Computed values

Ba2AuAs (R-3m) by HSE06 → calculated minimum direct energy gap 1.113 eV
Nb2MoCo (P4/mmm), +2.4% uniaxial strain along [001] by LDA → magnetic moment per atom 0.00 μB per atom
hexagonal Al1 Au1 Hf1 (No. 194), in the NbAuAl lattice by r2SCAN → frequency of the lowest Γ-point optical mode (negative values denote imaginary frequencies) 44.97 cm^-1
rhombohedral N2 Sr1 Zr1 (No. 166) by PBEsol → elastic stiffness constant C44 107.8 GPa, Poisson's ratio (Voigt–Reuss–Hill average) 0.210, longitudinal sound velocity vl (polycrystalline) 7.288 km s⁻¹, polycrystalline transverse sound velocity 4.415 km s⁻¹, Debye temperature (elastic) 598.7 K